First-principles data

Calculations on Nb2W5 [R-3m, No. 166] with GGA-PBEsol yield a bulk modulus K of 282 GPa.

Calculations on ZnSc3Ru2 [P4/mmm, No. 123] with PET-OMat-S (machine-learned potential) yield a bulk modulus K of 102 GPa.

With SevenNet-0 (machine-learned potential), we obtain for Al3CuNi2 [Imma] a bulk modulus K of 116 GPa.

With HISS, we obtain for BaSrTe2O6 [R-3, No. 148] a bulk modulus K of 49 GPa.

With r²SCAN, we obtain for Ga2Al3P5 [Imm2, No. 44] a bulk modulus K of 90 GPa.

With HSE06, we obtain for Pd3CuSn2 [P4/mmm, No. 123] a bulk modulus K of 128 GPa.

With MACE-MPA-0 (machine-learned potential), we obtain for Zn3CdSb4P4 [P1, No. 1] a bulk modulus K of 32 GPa.

With MACE-MPA-0 (machine-learned potential), we obtain for ScNi5Al4 [P4/mmm, No. 123] a bulk modulus K of 149 GPa.